First-principles data

Calculations on Cd5SSe4 [I-4m2] with r²SCAN+rVV10 yield an electron effective mass m* of 0.10 m_0.